Calculated properties

## Ta2Si (I4/mcm, tetragonal), substrate-free layer, 1.6 nm thick, parallel to the (110) plane, 15 atomic planes, Ta termination top and bottom, bulk-truncated d_12(Ta–Si) = 0.75 Å, 300 K, I ∥ [1-1-1]
RPBE on rescaled r2SCAN geometries results
remark: not checked against measurements
ballistic conductance per width (Fermi level shifted by -0.2 eV): 10.5 G₀/nm
ballistic conductance per width (Fermi level shifted by -0.1 eV): 11.5 G₀/nm
ballistic conductance per width (Fermi level shifted by +0.1 eV): 8.71 G₀/nm
ballistic conductance per width (Fermi level shifted by +0.2 eV): 8.56 G₀/nm

## NbP (I41md, tetragonal), substrate-free layer, 0.67 nm thick, parallel to the (100) plane, 4-atomic-layer slab, ordered O adsorption on the top side at a coverage of 2.6 × 10¹⁴ atoms/cm², conduction along [010] at 300 K
RPBE on rescaled r2SCAN geometries results
remark: not checked against measurements; functionals differ widely on its moments
ballistic conductance per width (Fermi level shifted by -0.2 eV): 3.25 G₀/nm
ballistic conductance per width (Fermi level shifted by -0.1 eV): 2.52 G₀/nm
ballistic conductance per width (Fermi level shifted by +0.1 eV): 2.58 G₀/nm
ballistic conductance per width (Fermi level shifted by +0.2 eV): 3.24 G₀/nm

## Al3Pt2 (P-3m1, trigonal), substrate-free layer, 0.44 nm thick, parallel to the (10-10) plane, 4 atomic layers, Al-terminated on both sides, T = 300 K, transport along [0001]
PBEsol on rescaled r2SCAN geometries results
remark: not checked against measurements; very sensitive to the Fermi level
ballistic conductance per width (Fermi level shifted by -0.2 eV): 0.701 G₀/nm
ballistic conductance per width (Fermi level shifted by -0.1 eV): 0.506 G₀/nm
ballistic conductance per width (Fermi level shifted by +0.1 eV): 0.897 G₀/nm
ballistic conductance per width (Fermi level shifted by +0.2 eV): 0.918 G₀/nm

## CoSi (P213, cubic), substrate-free layer, 0.76 nm thick, parallel to the (111) plane, 12 atomic layers, inequivalent faces, top face Co-terminated and cut 0.71 Å above the next Si layer, ordered F overlayer of 3 atoms/nm² on the top face, T = 300 K, transport along [10-1]
RPBE on rescaled r2SCAN geometries results
remark: not checked against measurements; functionals differ widely on its moments
ballistic conductance per width: 2.62 G₀/nm
ballistic conductance per cross-sectional area: 0.263 ×10¹⁵ S/m²
ratio to the bulk's ballistic conductance per area: 3.48
ratio to the bulk's conductivity (at the same constant relaxation time): 2.76
share of the ballistic conductance in the majority spin channel: 52 %
ratio to the clean film's ballistic conductance (along the same crystal direction): 0.981

## TaC (Fm-3m, cubic), substrate-free layer, 2.9 nm thick, parallel to the (100) plane, 13-monolayer film, J ∥ [011], 300 K
PBEsol on rescaled r2SCAN geometries results
remark: not checked against measurements
ballistic conductance per width: 38.3 G₀/nm
ballistic conductance per cross-sectional area: 1.03 ×10¹⁵ S/m²
ratio to the bulk's ballistic conductance per area: 0.948
ratio to the bulk's conductivity (at the same constant relaxation time): 0.874

## MoP (P-6m2), free-standing 1.13 nm thick (11-20) film, 7 atomic layers, with 5.6 F atoms/nm² adsorbed in an ordered layer on the top face, 300 K, current along [1-100]
RPBE on rescaled r2SCAN geometries results
remark: not checked against measurements; functionals differ widely on its moments
ballistic conductance per width: 3.04 G₀/nm
ballistic conductance per cross-sectional area: 0.207 ×10¹⁵ S/m²
ratio to the bulk's ballistic conductance per area: 0.346
ratio to the bulk's conductivity (at the same constant relaxation time): 0.0895

## VSi2 (P6222, hexagonal), substrate-free layer, 1.07 nm thick, parallel to the (10-11) plane, 23 atomic planes, both surfaces truncated at the Si plane 0.60 Å above the next Si plane, current in the [1-210] direction at 300 K
PBEsol on rescaled r2SCAN geometries results
remark: not checked against measurements; functionals differ widely on its moments
ballistic conductance per width: 3.71 G₀/nm
ballistic conductance per cross-sectional area: 0.268 ×10¹⁵ S/m²
ratio to the bulk's ballistic conductance per area: 0.623
ratio to the bulk's conductivity (at the same constant relaxation time): 0.361

## NbAs (I41md, tetragonal), substrate-free layer, 0.68 nm thick, parallel to the (112) plane, [11-1] transport at 300 K, asymmetrically terminated film of 6 atomic planes, Nb-terminated top side decorated with ordered N adatoms at an areal density of 3.2 nm⁻²
RPBE on rescaled r2SCAN geometries results
remark: not checked against measurements; functionals differ widely on its moments
ballistic conductance per width: 2.26 G₀/nm
ballistic conductance per cross-sectional area: 0.256 ×10¹⁵ S/m²
ratio to the bulk's ballistic conductance per area: 8.04
ratio to the bulk's conductivity (at the same constant relaxation time): 4.36

## TiSi2 (Fddd), free-standing 3.09 nm thick (010) film, with a the shortest axis and c the longest, 45 atomic layers, both faces Si-terminated and cut 0.72 Å above the next Ti layer, 300 K, current along [10-1]
r2SCAN results
remark: not checked against measurements
ballistic conductance per width: 18.7 G₀/nm
ballistic conductance per cross-sectional area: 0.470 ×10¹⁵ S/m²
ratio to the bulk's ballistic conductance per area: 0.806
ratio to the bulk's conductivity (at the same constant relaxation time): 0.614

## ZrSi2 (Cmcm, orthorhombic), substrate-free layer, 0.99 nm thick, parallel to the (010) plane, 6 atomic planes, Si termination top and bottom, bulk-truncated d_12(Si–Zr) = 2.14 Å, 300 K, I ∥ [100]
PBEsol on rescaled r2SCAN geometries results
remark: not checked against measurements
ballistic conductance per width (Fermi level shifted by -0.2 eV): 11.5 G₀/nm
ballistic conductance per width (Fermi level shifted by -0.1 eV): 11.6 G₀/nm
ballistic conductance per width (Fermi level shifted by +0.1 eV): 10.2 G₀/nm
ballistic conductance per width (Fermi level shifted by +0.2 eV): 8.62 G₀/nm

## IrAl3 (P63/mmc, hexagonal), substrate-free layer, 1.07 nm thick, parallel to the (11-20) plane, 5-monolayer film, J ∥ [0001], 300 K
PBEsol + non-self-consistent spin-orbit coupling on rescaled r2SCAN geometries results
remark: not checked against measurements
ballistic conductance per width: 3.45 G₀/nm
ballistic conductance per cross-sectional area: 0.250 ×10¹⁵ S/m²
ratio to the bulk's ballistic conductance per area: 0.662
ratio to the bulk's conductivity (at the same constant relaxation time): 0.487

## Pt2Si (I4/mmm, tetragonal), substrate-free layer, 1.32 nm thick, parallel to the (101) plane, 12 atomic planes, Pt termination top and bottom, bulk-truncated d_12(Pt–Si) = 0.82 Å, 300 K, I ∥ [010]
RPBE on rescaled r2SCAN geometries results
remark: not checked against measurements
ballistic conductance per width (Fermi level shifted by -0.2 eV): 6.74 G₀/nm
ballistic conductance per width (Fermi level shifted by -0.1 eV): 6.39 G₀/nm
ballistic conductance per width (Fermi level shifted by +0.1 eV): 7.97 G₀/nm
ballistic conductance per width (Fermi level shifted by +0.2 eV): 8.38 G₀/nm